TiAuGa [F-43m], -1.2% biaxial strain in the (001) plane; PBEsol+DMFT; calculated band gap: 0.52 eV
ordered GeZr<sub>0.5</sub>Ti<sub>0.5</sub>O<sub>4</sub> [Imm2, No. 44], constrained to the Hf<sub>2</sub>ZrTiO<sub>8</sub> lattice; HSE06; calculated band gap: 2.70 eV
W2CSi [Pmn21]; HSEsol+SOC; calculated band gap: 0.00 eV
Br<sub>3</sub>Cl<sub>3</sub>Cs<sub>2</sub>InNa [Fmm2, No. 42]; r2SCAN; calculated band gap: 2.89 eV
theta-tantalum nitride [P-6m2, No. 187], under biaxial strain of +0.75% in the (10-10) plane; HSE06; calculated band gap: 0.00 eV [experiment: unstrained TaN (ε, hexagonal, P-62m): band gap 0 eV (a metal, no gap)]
SrSiO3 [Pm-3m], at 15 GPa; HSE06; calculated band gap: 5.70 eV
LiCuAl2S4 [I-4], on the lattice of LiCuAl2Se4; evGW@r2SCAN; calculated band gap: 3.47 eV
Cl<sub>6</sub>STl<sub>2</sub> [Fm-3m, No. 225]; vdW-DF-C09; calculated band gap: 1.58 eV
magnesium metasilicate [P2<sub>1</sub>/m, No. 11]; r2SCAN+rVV10; calculated band gap: 5.55 eV [experiment: MgSiO3 (enstatite, Pbca): band gap 8.8 eV (300 K, normal-incidence specular reflectance)]
ordered InSe<sub>0.25</sub>S<sub>0.75</sub> [Cm, No. 8], under biaxial strain of +0.5% in the (100) plane; HSE06+D3(BJ); calculated band gap: 1.39 eV
CdHgZn5S7 [R3m]; r2SCAN+D3(BJ)+SOC; calculated band gap: 1.35 eV
magnesium sulfide [P6<sub>3</sub>mc, No. 186], P = 10 GPa; HSE06; calculated band gap: 4.81 eV